Calculations on the reaction RuCpEt(CO)2 → Ru(C5H5)Et(CO)* + CO (RuCpEt(CO)2 = dicarbonyl(cyclopentadienyl)(ethyl)ruthenium) at a full inhibitor layer of acetic acid (bound by AcOH + OH* → C2H3O2* + H2O; 3.4 per nm²), less one molecule per cell, on OH-terminated amorphous SiO2 (4.1 OH nm⁻²) (1.45 nm² cell) with r²SCAN+rVV10 (remark: an unconfirmed saddle; one patch of a glass that a learned potential made; the slab has a lower form) yield a q_Bader of the reacting O atom at the transition state of -1.46 e, a q_Bader of the reacting Ru atom at the transition state of 0.79 e and a q_Bader of the reacting C atom at the transition state of 1.13 e.